Simulation summary

Compound, Method, Remark, Electron barrier [eV], Hole barrier [eV]
MnSi on 3C-SiC(110), r2SCAN with HSE06 band edges, this method failed its lab check, 0.35, 1.87